Simulation summary

r2SCAN+rVV10 run on monoclinic MgCoS2 (magnesium cobalt sulfide) (P2_1/c, no. 14) finished: enthalpy of formation = -0.96 eV/atom
r²SCAN run on tetragonal Y-Th-Co compound YThCo2 (I4_1md, no. 109) finished: enthalpy of formation = -0.09 eV/atom
r²SCAN run on orthorhombic Os3O5(OH) (Pmn2_1, no. 31) finished: enthalpy of formation = -0.89 eV/atom
r²SCAN run on PtSi2 (Fm-3m), no spin finished: enthalpy of formation = -0.43 eV/atom